Calculated properties

Crystal & Symmetry & Method & Optical absorption coefficient for vertical transitions at a wavelength of 589 nm [per μm] \\
\hline
LiAgBr4 & C2/c & r2SCAN+rVV10 shifted to the HSE06 gap & 42 \\